DFT results

Compound	Functional	Remark	std. dev. over sites of the occupied defect KS level, charge -1 [eV]
hydrogen–vacancy complex (one H in V_O) in low-density amorphous InGaZnO4 with ρ = 5.24 g/cm³	r2SCAN	a learned potential made the glass; not checked against measurements; leaves out levels buried in the valence band; some of its traps are shallow in r2SCAN, and may ionise in a larger cell	0.30